{"compound": "Y2Sc2InN5", "space_group": "Immm", "method": "DFT-r2SCAN", "ρ [g/cc]": 5.761, "mean NN distance [Å]": 2.310}
{"compound": "HgZnTe2", "space_group": "Pm", "method": "DFT-r2SCAN", "ρ [g/cc]": 6.791, "mean NN distance [Å]": 2.694, "lattice constant a [Å]": 7.362, "b [Å]": 8.946, "length of lattice vector c [Å]": 7.739, "lattice parameter β (conventional cell) [°]": 90.00}
{"compound": "YOs2GeP", "space_group": "I4mm", "method": "DFT-r2SCAN", "ρ [g/cc]": 11.38, "mean NN distance [Å]": 2.514, "lattice constant a [Å]": 4.157, "length of lattice vector c [Å]": 9.683, "average nearest-neighbor distance at the 4-coordinate Os site [Å]": 2.394}
{"compound": "Co9Cr2FeN3", "space_group": "P-3m1, #164", "method": "DFT-r2SCAN", "ρ [g/cc]": 7.737, "mean NN distance [Å]": 2.022, "lattice constant a [Å]": 5.292, "length of lattice vector c [Å]": 6.480, "average nearest-neighbor distance at the 12-coordinate Cr site [Å]": 2.657}
{"compound": "GeOPb3", "space_group": "Pm-3m, #221", "method": "DFT-r2SCAN", "ρ [g/cc]": 9.547, "mean NN distance [Å]": 2.696, "lattice constant a [Å]": 4.980, "average nearest-neighbor distance at the 12-coordinate Ge site [Å]": 3.522}
{"compound": "MnB2GeO6", "space_group": "R-3", "system": "spins alternating (10-11) planes", "method": "DFT-r2SCAN", "ρ [g/cc]": 4.444, "mean NN distance [Å]": 1.511}
{"compound": "barium metastannate", "space_group": "R-3, #148", "method": "DFT-r2SCAN", "ρ [g/cc]": 6.225, "mean NN distance [Å]": 2.178, "lattice constant a [Å]": 5.699, "length of lattice vector c [Å]": 17.30, "average nearest-neighbor distance at the 6-coordinate Ba site [Å]": 2.717, "experiment": "BaSnO3 (cubic, Pm-3m): density 7.24 g/cm³ (298 K)"}
{"compound": "Ni3RuSi3Ti", "space_group": "Amm2, #38", "method": "DFT-PBEsol", "ρ [g/cc]": 7.162, "mean NN distance [Å]": 2.389, "lattice constant a [Å]": 3.826, "b [Å]": 7.848, "length of lattice vector c [Å]": 6.320, "average nearest-neighbor distance at the 14-coordinate Si site [Å]": 2.665}
{"compound": "trifluoroarsine", "space_group": "P63, #173", "system": "under an applied pressure of 4 GPa", "method": "HSE06+D3", "ρ [g/cc]": 3.924, "mean NN distance [Å]": 1.758, "average nearest-neighbor distance at the 3-coordinate As site [Å]": 1.758}
{"compound": "EuZnBi", "space_group": "P63/mmc", "method": "DFT-PBEsol", "ρ [g/cc]": 9.262, "mean NN distance [Å]": 3.030, "lattice constant a [Å]": 4.948, "length of lattice vector c [Å]": 7.210, "average nearest-neighbor distance at the 3-coordinate Zn site [Å]": 2.857}
{"compound": "Ge2H12B2N2", "space_group": "P21/c", "method": "r²SCAN+rVV10", "ρ [g/cc]": 2.030, "mean NN distance [Å]": 1.256, "lattice constant a [Å]": 4.466, "average nearest-neighbor distance at the 2-coordinate Ge site [Å]": 1.532}
{"compound": "Bi4MgPd3Sr2", "space_group": "P-4m2, #115", "method": "DFT-r2SCAN", "ρ [g/cc]": 8.545, "mean NN distance [Å]": 2.949, "lattice constant a [Å]": 4.708, "length of lattice vector c [Å]": 11.88, "average nearest-neighbor distance at the 4-coordinate Mg site [Å]": 2.886}